{"compound": "CsKCa₂As₂", "space_group": "P4mm, #99", "method": "r²SCAN", "reciprocal of the direction-averaged inverse hole effective mass [m_0]": 0.865}
{"compound": "Ru5Ni", "space_group": "P-6m2", "system": "on the lattice of Ru5Pt", "method": "HSE06", "DOS near EF (about ±0.2 eV) [states/eV per atom]": 0.742}
{"compound": "LaRu₂Si₂N", "space_group": "I4/mmm, #139", "system": "under uniaxial strain of +1.5% in the [110] direction", "method": "r²SCAN", "cell length a [Å]": 4.133, "c-axis length [Å]": 11.33, "mass density [g cm⁻³]": 7.058, "⟨dNN⟩ [Å]": 2.130, "minimum distance from Si to its nearest neighbors [Å]": 1.733, "longest Si bond length in the first coordination shell [Å]": 1.733}
{"compound": "TiWTaC3", "space_group": "P3m1", "method": "HISS", "remark": "without LO-TO splitting", "highest Γ-point phonon frequency [cm^-1]": 705}